Calculated properties

Pm-3m Cu3Au(100) on Pnma Sr2Si(001), fit 2 / r2SCAN+rVV10 (remark: this method failed a lab check: work of separation) / separation work: 1.85 J/m2
cubic PbSe(111)/rhombohedral MgAl<sub>2</sub>Se<sub>4</sub>(0001) interface / r2SCAN+rVV10 / separation work: 0.170 J/m2 / shortest interatomic distance across the interface: 3.48 Å / interfacial dipole energy: 0.202 eV
Bi(0001)–1L-PdSe<sub>2</sub> interface / r2SCAN+rVV10 with HSE06 band edges (remark: this method failed a lab check: a barrier's change between two contacts, against spectra) / n-SBH: 0.727 eV / p-SBH: 1.52 eV
Cd<sub>4</sub>TeS<sub>3</sub> (space group R3m, no. 160) / DFT (r2SCAN) / bulk modulus B<sub>0</sub>: 53 GPa